Computed values

According to r2SCAN+rVV10, amorphous Si58H42 at 1.776 g/cm³ (remark: a learned potential made the glass; this method failed its lab check; its conductivities tend to be low) has a thermal conductivity (Allen-Feldman, 100 K) of 0.271 W/mK, a thermal conductivity (Allen-Feldman, 150 K) of 0.340 W/mK, a thermal conductivity (Allen-Feldman, 200 K) of 0.384 W/mK, a thermal conductivity (Allen-Feldman, 250 K) of 0.414 W/mK, a thermal conductivity (Allen-Feldman, 400 K) of 0.459 W/mK and a thermal conductivity (Allen-Feldman, 500 K) of 0.473 W/mK.